Simulation summary

crystal & space group & functional & result \\
\hline
C6H11N3O3 & P21, #4 & r2SCAN+rVV10 & 46 component of the elastic stiffness tensor in Voigt notation 0.9 GPa \\
Mg15In4Ga & P4/mmm, #123 & DFT-r2SCAN & mean Mg Bader volume 10.9 Å3; mean In Bader volume 55.4 Å3; mean Ga Bader volume 50.8 Å3 \\
Na2HP3O9 & P-1, #2 & DFT-r2SCAN & per-atom electron population of the occupied H(1s) states 0.4; occupied H 1s band centre relative to the VBM -7.50 eV; per-atom electron population of the occupied P(3p) states 1.2; occupied P 3p band centre relative to the VBM -5.61 eV; per-atom electron population of the occupied O(2p) states 5.0; occupied O 2p band centre relative to the VBM -2.81 eV \\
Cu7ZnAl4 & P-1 & DFT-r2SCAN & hyperbolic bandwidth 0.00 eV; interband ε2 averaged over 800–2500 nm 26 \\